Simulation summary

interstitial hydrogen in amorphous InGaZnO4 quenched at 270 K/ps, 168-atom sample no. 5 by HSE06 + transition-state theory with r²SCAN prefactors (remark: a learned potential made the glass; the activation energy is too high, to judge by measurements; the highest saddle's energy is only estimated) -> lg(D / cm² s⁻¹) at 100 °C, Fermi level at EC, with trapping at charge -1 -15.1, lg(D / cm² s⁻¹) at 200 °C, Fermi level at EC, with trapping at charge -1 -12.2, lg(D / cm² s⁻¹) at 300 °C, Fermi level at EC, with trapping at charge -1 -10.3, lg(D / cm² s⁻¹) at 400 °C, Fermi level at EC, with trapping at charge -1 -9.0
clean Cu(111), reaction CHO2* + H2 → HCOOH + H* at a full inhibitor layer of HCOOH (bound by HCOOH → CHO2* + ½ H2; 6.7 per nm²), 1.48 nm² cell by rev-vdW-DF2//r²SCAN+rVV10 (remark: r2SCAN+rVV10 missed its lab check on layers' densities and losses) -> activation energy Ea referenced to the adsorbed state 0.57 eV, apparent barrier (transition state vs. separated reactants) 0.46 eV, energy change of reaction from isolated reactants to adsorbed products -0.56 eV, ΔE_rxn (separated reactants → separated products) 0.32 eV, desorption energy E_des of the gas-phase product 0.88 eV
the gas-phase dissociative ionization e⁻ + InBr2 → InBr⁺ + Br + 2 e⁻ by r²SCAN-D4//ωB97X-D3(BJ) (remark: not checked against measurements) -> Eth (thermochemical, 0 K) 10.82 eV
Pd(100) slab with a single Ta-for-Pd substitution at 1.9 Å depth by RPBE on rescaled rev-vdW-DF2 geometries (remark: the same calculation in rev-vdW-DF2 missed its lab check on pure metals) -> Ta_Pd defect formation energy with chemical potentials from solid Ta and solid Pd -3.23 eV, seg. energy (ref. like site at depth 3.9 Å, negative favors this site) -0.22 eV
bare cubic TaN(100), distorted, Si atom (bonded to N of the surface) of reacted SiH4 (split into SiH2 (on N and Ta) and 2 × H (on Ta)), coverage 0.65 per nm² by PBEsol ΔSCF on r²SCAN+rVV10 geometries (remark: not checked against measurements; the thin slab distorts; the surface is metastable, as it has a lower form; the slab is probably too thin, so it may be 0.4 eV off; other products may be lower) -> XPS chemical shift of Si 2p3/2 vs. Si bonded to 4 H in SiH4(g) (adsorbate-free surface work function added) -2.77 eV
amorphous In-Ga-Zn oxide (In:Ga:Zn = 3:1:2), O atom (bonded to 4 In; 3.14 Å from the defect) at an O vacancy (charge +2; the missing O was bonded to 3 In and 1 Zn; nearest metals In at 2.4 Å, In at 2.5 Å, In at 2.6 Å, Zn at 2.8 Å and In at 3.5 Å) by r2SCAN meta-GGA (remark: not checked against measurements; a learned potential made the glass; without the cell's charged background, about 0.2 eV higher per unit of positive charge; with the core hole its sign may differ) -> O 1s XPS binding energy shift (initial-state approximation) referenced to the mean of all O sites in the defect-free film 0.08 eV, initial-state contribution to the O 1s binding energy shift, referenced to the same atom with no defect present 0.06 eV
methylated amorphous SiO2 as a model for SiOCH, with 2.8 Si–CH3 nm⁻² and 1.4 OH nm⁻², reaction benzaldehyde → C7H6O(CH3)* (in which the surface's Si-C bond parts, with what it took from the surface in brackets), 1.45 nm² cell by r²SCAN+rVV10 (remark: this method missed its lab check on barriers; one patch of a glass that a learned potential made; the slab may have a lower form) -> apparent barrier (transition state vs. separated reactants) 2.06 eV
the aqueous reaction H3PO4 + H8O13Si8 (SMILES O[Si]12O[SiH]3O[SiH]4O[SiH]5O[SiH](O3)O[SiH](O[SiH](O5)O[SiH](O4)O1)O2) → H11O17PSi8 (SMILES O=P(O)(O)O[Si]1(O)O[SiH]2O[SiH]3O[SiH](O)O[SiH]4O[SiH](O3)O[SiH](O2)O[SiH](O4)O1), undissociated molecules at 1 mol/L in pure water, no explicit solvent by ωB97M-V/SMD//B3LYP-D4 (remark: checked against only a few measurements) -> reaction free energy at 25 °C 27.2 kJ/mol, electronic reaction energy -25.5 kJ/mol